Calculated properties

Crystal & System & Functional & Remark & Summed infrared intensity of their stretches (before the step, field normal to the surface) [km/mol] \\
\hline
a-SiO₂ surface at a coverage of 4.1 OH/nm² & those unreacted O-H bonds that were held in place (4 per cell) around the step O-H* + Si2Cl6 → O-Si(SiCl3)Cl2* + HCl (SiCl3 = trichlorosilyl), in-plane cell area of 1.5 nm² & finite-field PBEsol & not checked against measurements; one small patch, and a learned potential made the glass; each bond is taken as a local mode & 33 \\